DFT results

Q: What does DFT-r2SCAN give for Mo2Tc2C3 [C2/m]?
A: The magnetic moment is 0.00 μB per atom.

Q: What does DFT-r2SCAN give for VW3C4 [P63/mmc] (remark: the magnetic order is undecided)?
A: The magnetic moment is 0.09 μB per atom.

Q: What does rev-vdW-DF2 give for Zn8Sb15IF64 [Cm]?
A: The magnetic moment is 0.00 μB per atom.

Q: What does DFT-HSE06 give for LiY7Cu16O32 [P2] (remark: the magnetic order is undecided)?
A: The magnetic moment is 0.11 μB per atom.